Simulation summary

MoWO$_6$ in Cmm2
functional: LAK
remark: doubtful
mean electron effective mass: 0.43 electron masses